Calculated properties

DFT-r2SCAN gives Sr5AuIn4 (P4/mmm) an electronic density of states N(EF) with SO coupling of 0.55 per eV per atom.

DFT-r2SCAN predicts that ReAmRa2O6 (#225) has an electronic density of states N(EF) with SO coupling of 0.29 per eV per atom.

r2SCAN+rVV10 predicts that CrTl4Se4 (#12) has an electronic density of states N(EF) with SO coupling of 0.29 per eV per atom.

DFT-r2SCAN gives quaternary Heusler SnNiCoMn an electronic density of states N(EF) with SO coupling of 0.23 per eV per atom.